compound, theory, result
tetragonal AgGaTe2(110)/cubic BaF2(110) junction, r2SCAN+rVV10 with HSE06 band edges, valence offset (film less substrate) 4.92 eV; conduction offset (film less substrate) -2.86 eV
cubic AlAs(110)/tetragonal CuInS2(110) junction, r2SCAN+rVV10 with HSE06 band edges, valence offset (film less substrate) 0.211 eV; conduction offset (film less substrate) 1.00 eV
tetragonal PbTiO3(100)/trigonal La2O3(0001) junction, r2SCAN+rVV10 with HSE06 band edges, valence offset (film less substrate) 0.489 eV; conduction offset (film less substrate) -1.93 eV
tetragonal AgAlS2(101)/tetragonal BaTiO3(100) junction, r2SCAN+rVV10 with HSE06 band edges, valence offset (film less substrate) 2.23 eV; conduction offset (film less substrate) 2.14 eV
"P63/mmc BaAgSb(0001) on F-43m CdTe(111)B, fit 3", r2SCAN+rVV10 with HSE06 band edges, valence offset (film less substrate) 1.32 eV; conduction offset (film less substrate) 0.387 eV
orthorhombic LaYO3(110)/hexagonal MoTe2(0001) junction, r2SCAN+rVV10 with HSE06 band edges, valence offset (film less substrate) -1.04 eV; conduction offset (film less substrate) 4.11 eV
monoclinic InTaO4(010)/tetragonal HfO2(001) junction, r2SCAN+rVV10 with HSE06 band edges, valence offset (film less substrate) -0.0978 eV; conduction offset (film less substrate) -1.04 eV
tetragonal Cu2CdSnTe4(001)/cubic ScNiSb(100) junction, r2SCAN+rVV10 with HSE06 band edges, valence offset (film less substrate) -0.445 eV; conduction offset (film less substrate) -0.293 eV
tetragonal Pb2ZrTiO6(110) [perovskite (100)]/cubic SrTiO3(110) junction, r2SCAN+rVV10 with HSE06 band edges, valence offset (film less substrate) 1.07 eV
P63mc CdBr2(0001) [4H polytype] on P42/mnm MgF2(101), r2SCAN+rVV10 with HSE06 band edges, valence offset (film less substrate) 2.43 eV; conduction offset (film less substrate) -3.32 eV
P63mc MgTe(10-10) on I222 Ag2BaSnSe4(001), r2SCAN+rVV10 with HSE06 band edges, valence offset (film less substrate) -0.850 eV; conduction offset (film less substrate) 1.39 eV
rhombohedral InF3(10-14)/rhombohedral InBO3(10-14) junction, r2SCAN+rVV10 with HSE06 band edges, valence offset (film less substrate) -1.84 eV; conduction offset (film less substrate) -0.159 eV
orthorhombic KCuO2(010)/trigonal CaI2(0001) junction, r2SCAN+rVV10 with HSE06 band edges, valence offset (film less substrate) 2.05 eV; conduction offset (film less substrate) 0.711 eV
Fm-3m BaTe(100) on F-43m CdTe(110), r2SCAN+rVV10 with HSE06 band edges, valence offset (film less substrate) -0.233 eV; conduction offset (film less substrate) 0.520 eV
I4/mmm Sr4P2O(001) on P42/mnm NiF2(100), r2SCAN+rVV10 with HSE06 band edges, valence offset (film less substrate) 3.78 eV; conduction offset (film less substrate) -0.299 eV
F-43m NbRuSb(110) on F-43m BAs(110), r2SCAN+rVV10 with HSE06 band edges, valence offset (film less substrate) -0.0640 eV; conduction offset (film less substrate) -0.825 eV